First-principles data

ωB97M-V//ωB97X-D3(BJ) gives gaseous ZrCl3(OtBu) (name: (tert-butoxo)trichlorozirconium) a cation relaxation energy (E_relaxed − E_neutral geometry) of -0.87 eV and a ΔE_relax (anion, neutral geometry → anion geometry) of -0.76 eV.
ωB97M-V//ωB97X-D3(BJ) predicts that gaseous MoO2Cl2(SMe2) (name: dichloro(dimethyl sulfide)dioxomolybdenum) has an energy of the optimised, rearranged cation relative to the vertically ionised molecule of -1.85 eV and a ΔE_relax (anion, neutral geometry → anion geometry) of -0.51 eV.